Computed values

At the PBE0-D3(BJ)//ωB97X-D3(BJ) level, the dissociative (e,2e) ionization of gas-phase CH2(SiCl3)2 to SiCl3⁺ and neutral SiCl3CH2 (parent molecule: bis(trichlorosilyl)methane) (remark: not checked against measurements) shows a thermochemical threshold E_th(0 K) of 11.76 eV.